r²SCAN+rVV10 predicts that a single Rh adatom at a B step (with a triangular microfacet) of Al(111) (remark: this method missed its lab check on barriers; the adatom is metastable, as it's lower once it enters or rearranges the surface) has a terrace migration energy for hopping, upper terrace of 0.163 eV, a step-descent barrier by hopping, from the upper step edge of 0.606 eV, a ΔE$_{ES}$ for the hopping mechanism, E$_{TS}$(descent) − E$_{TS}$(terrace) of 0.568 eV, an exchange barrier for interlayer transport down the step, measured from the upper-edge site of 0.021 eV and an Ehrlich-Schwoebel (ES) barrier, exchange mechanism, as descent saddle minus terrace saddle of -0.017 eV.